Simulation summary

With rev-vdW-DF2, we obtain for the rock-salt titanium nitride(001) surface (10.4 Å film) (remark: doubtful: it includes the strain energy of another functional's geometry) a surface energy of 1.56 J/m2.
Calculations on the (010) surface of Mo2NiB2 [Immm] (9.0 Å film) with DFT (PBE) yield a density of states within about 0.2 eV of the Fermi level of 0.469 states/eV per atom.